DFT results

[BEEF-vdW] ordered LaSn0.75Ge0.25 (Cm) (remark: doubtful: it includes the strain energy of another functional's geometry): ΔH_mix relative to LaSn (Cmcm) and LaGe (Cmcm) = 18.19 meV atom⁻¹